{"formula": "Ga1 Hf1 Pd1 Ru1", "sg": "F-43m", "case": "using the HfPdNiGa cell parameters", "xc": "SCAN", "calculated band-gap energy [eV]": 0.00}
{"formula": "CH3F2NOS", "sg": "P-1", "case": "at 2 GPa", "xc": "HSE06+D3(BJ)", "calculated band-gap energy [eV]": 6.82}